- Hf2TaFe3 (space group P4/mmm): r²SCAN 5d-projected electron count per Hf site in the occupied bands 3.2, occupied Hf 5d band centre relative to EF -2.48 eV, 5d-projected electron count per Ta site in the occupied bands 4.0, occupied Ta 5d band centre relative to EF -2.82 eV, 3d-projected electron count per Fe site in the occupied bands 6.9, occupied Fe 3d band centre relative to EF -1.88 eV
- Ag2CuHgF6 (space group P21/c): r2SCAN+U V/N 14.0 Å^3/atom
- Na₄CdTl₃ intermetallic (space group No. 115): r²SCAN imaginary part of the dielectric constant due to interband transitions at 0.5 eV 63, imaginary part of the dielectric constant due to interband transitions at 0.75 eV 25, imaginary part of the dielectric constant due to interband transitions at 1 eV 16, imaginary part of the dielectric constant due to interband transitions at 1.25 eV 21, imaginary part of the dielectric constant due to interband transitions at 1.5 eV 33, imaginary part of the dielectric constant due to interband transitions at 2 eV 27
- Y₃Al₅ intermetallic (space group No. 63): r²SCAN shortest Al–Al distance 2.70 Å, shortest Y–Al distance 2.98 Å
- Mg₈NiIn₂ intermetallic (space group No. 71): r²SCAN reflectivity at 450 nm 76 %, reflectivity at 550 nm 74 %, reflectivity at 633 nm 73 %, reflectivity at 650 nm 72 %
- Mg₁₃Al₁₆ intermetallic (space group No. 217): r²SCAN V/N 19.2 Å^3/atom
- Sm₆US₁₂ (samarium uranium sulfide) (space group No. 148): r2SCAN+rVV10 shortest U–S distance 2.55 Å, shortest Sm–S distance 2.72 Å
- Rh6Ir2Cu (space group C2/m): r²SCAN reflectivity at 450 nm 76 %, reflectivity at 550 nm 79 %, reflectivity at 633 nm 80 %, reflectivity at 650 nm 81 %
- Rb3TlBe2F8 (space group P-3m1): r²SCAN V/N 17.7 Å^3/atom
- Fr₂TcBr₆ (francium technetium bromide) (space group No. 225): r2SCAN+rVV10 ΔEf -1.34 eV atom⁻¹
- Y₂Rh₂Ir₃B₄ (yttrium rhodium iridium boride) (space group No. 69): r²SCAN ratio of absorption cross-section to particle volume for a small sphere suspended in water at wavelengths of 400 to 700 nm 15 μm²/μm³, ratio of absorption cross-section to particle volume for a small sphere suspended in water at wavelengths of 700 to 1350 nm 4.4 μm²/μm³
- La₂CoTi₃O₁₀ (lanthanum cobalt titanium oxide) (space group No. 119): r2SCAN+U V/N 12.4 Å^3/atom